First-principles data

| Compound | Space group | Case | Functional | Remark | Result |
|---|---|---|---|---|---|
| SiBr<sub>3</sub>I* → SiBr<sub>2</sub>I* + Br* on the Si-terminated tetragonal WSi<sub>2</sub>(112) surface | - | - | harmonic transition-state theory on r2SCAN+rVV10//rev-vdW-DF2 | the same calculation in rev-vdW-DF2 missed its lab check on barriers; an adsorbate has partly split; the barrier may be far too high, as the path may not begin at the reactant's lowest pose; the saddle is mainly another motion than the bond's breaking | 200 °C forward rate constant, log10(k/s⁻¹) 4.8; 300 °C forward rate constant, log10(k/s⁻¹) 6.1; 400 °C forward rate constant, log10(k/s⁻¹) 7.1 |
| exchange reaction CuCl(g) + SiH<sub>2</sub>Cl<sub>2</sub>(g) → CuH(g) + SiHCl<sub>3</sub>(g) | - | - | CCSD(T)//ωB97X-D3(BJ) | not checked against measurements | enthalpy change of the reaction at 298 K 26.9 kJ/mol |
| monoclinic Hf<sub>0.5</sub>Zr<sub>0.5</sub>O<sub>2</sub>, space group P21/c, doped with yttrium (6.25% of cation sites) and containing 1.56% compensating oxygen vacancies | - | stress-free, one quasi-random Hf15Zr15Y2O63 cell | GGA-PBEsol | - | shortest pseudocubic lattice parameter 5.146 Å; b<sub>pc</sub> (a<sub>pc</sub> ≤ b<sub>pc</sub> ≤ c<sub>pc</sub>) 5.199 Å; largest of the three pseudocubic cell lengths 5.308 Å |
| Ru | P6<sub>3</sub>/mmc, hexagonal | N–vacancy complex, vacancies in equilibrium, under 1 bar of N2, if no compound forms | PBEsol on rescaled r2SCAN geometries | not checked against measurements | log₁₀ solubility of N (N/host atomic ratio) at 100 °C -49.2; log₁₀ solubility of N (N/host atomic ratio) at 400 °C -29.1; log₁₀ solubility of N (N/host atomic ratio) at 800 °C -19.7 |
| CH<sub>2</sub>OH on the (111) surface of rhodium precovered with 6.0 CO species per nm² | - | 1.01 nm² cell | optB88-vdW//rev-vdW-DF2 | the same calculation in rev-vdW-DF2 missed its lab check on clean surfaces | ΔE<sub>f</sub> (vs. CH<sub>4</sub>(g), H<sub>2</sub>O(g), H<sub>2</sub>(g)) 0.57 eV; adsorption energy penalty vs. the clean surface (positive = weaker binding) -0.31 eV |
| Sn impurity at the Sigma 3 (112) symmetric tilt boundary about [1-10] in bcc Mo | - | one solute atom per 0.73 nm² | GGA-PBEsol | only its sign in r2SCAN was checked against measurements | Rice-Wang change in work of separation per solute atom, solute at its most stable site on either fracture surface (negative if embrittling) -2.31 eV |
| calcium-doped tetragonal Hf<sub>0.25</sub>Zr<sub>0.75</sub>O<sub>2</sub> (space group P42/nmc) with Ca on 3.12% of its cation sites and compensating vacancies on 1.56% of its O sites | - | stress-free, one quasi-random Zr24Hf7CaO63 cell | GGA-PBEsol | not checked against measurements | one third of the trace of the optical dielectric tensor 5.42 |
| monoclinic (P21/c) HfO2 with Gd on 6.25% of the cation sites and Ta on 6.25% of the cation sites | - | stress-free, one quasi-random Hf28Gd2Ta2O64 cell | r²SCAN | not checked against measurements | total energy relative to the ferroelectric orthorhombic phase (Pca21) -51.0 meV per formula unit |
| Si(110) surface with each topmost Si atom bonded to one H atom | - | etch step (*Si)(*SiH)2Si(OH) + H2O(g) + H2O(g) → (*Si)(*SiH)Si(OH)2 + *SiH2 + H2O(g) (H2O breaking the Si-Si chain bond, with a second H2O as the proton's relay), 1.25 nm² cell | HSE06-D3(BJ)//r2SCAN+rVV10 | r2SCAN+rVV10 missed its lab check on barriers; a lower path may exist | barrier height ΔE‡ above the adsorbed pre-reaction complex 2.47 eV; transition state energy E<sub>TS</sub> referenced to the free reactants 1.67 eV; reverse activation barrier with respect to the adsorbed final state 1.64 eV |
| OH-terminated amorphous SiO<sub>2</sub> (4.1 OH nm⁻²) | - | reaction O-[C3H9Si]* + Ru(EtCp)2 → O-Ru(EtCp)* + [C3H9Si]EtCp (Ru(EtCp)2 = bis(ethylcyclopentadienyl)ruthenium) at a full inhibitor layer of hexamethyldisilazane (bound by SiMe3(NHSiMe3) + H* → SiC3H9* + SiC3H11N; 2.8 per nm²), 1.45 nm² cell, gas at 10 Pa | transition-state theory on rev-vdW-DF2//r2SCAN+rVV10 | not checked against measurements; from a constrained structure, not a true saddle; one patch of a glass that a learned potential made; the final products' energy is unknown; the slab has a lower form; with estimated vibrations | common logarithm of the net per-site reaction rate in s⁻¹ at 150 °C, competition from other reactions ignored -48.2; common logarithm of the net per-site reaction rate in s⁻¹ at 250 °C, competition from other reactions ignored -39.6; common logarithm of the net per-site reaction rate in s⁻¹ at 350 °C, competition from other reactions ignored -33.8 |
| HfZrO<sub>4</sub> | Pc, monoclinic | Hf vacancy next to the H interstitial, polar orthorhombic phase, Hf and Zr in alternate (001) planes, charge -3 | r²SCAN | such values missed their lab check | O 1s E<sub>B</sub>(defective) − E<sub>B</sub>(pristine) in the initial-state picture for an atom 2.9 Å from the defect centre -1.01 eV; O 1s E<sub>B</sub>(defective) − E<sub>B</sub>(pristine) in the initial-state picture for an atom 3.1 Å from the defect centre -0.40 eV; O 1s E<sub>B</sub>(defective) − E<sub>B</sub>(pristine) in the initial-state picture for an atom 3.3 Å from the defect centre -0.40 eV; O 1s E<sub>B</sub>(defective) − E<sub>B</sub>(pristine) in the initial-state picture for an atom 3.4 Å from the defect centre -0.32 eV; O 1s E<sub>B</sub>(defective) − E<sub>B</sub>(pristine) in the initial-state picture for an atom 3.7 Å from the defect centre -0.40 eV |
| perovskite SrTiO<sub>3</sub>:Y,Al (2 Y_Sr + 2 Al_Ti per 8 f.u.) | - | one quasi-random cell, stress-free | GGA-PBEsol | not checked against measurements | energy measured from the phase-separated perovskites 0.75 SrTiO<sub>3</sub> + 0.25 YAlO<sub>3</sub> 147.3 meV per formula unit |